Computed values

* LiTi₃S₆ [P3̄m1, No. 164]: GFN1-xTB (tight binding) (remark: doubtful: it relaxed to a cell whose proportions differ from the given one's by over 8%) DOS near EF (about ±0.4 eV) 0.820 states/eV per atom
* NiAs-type zirconium monotelluride, (112̄0) face, t_film = 7.5 Å: PBEsol DOS near EF (about ±0.4 eV) 0.703 states/eV per atom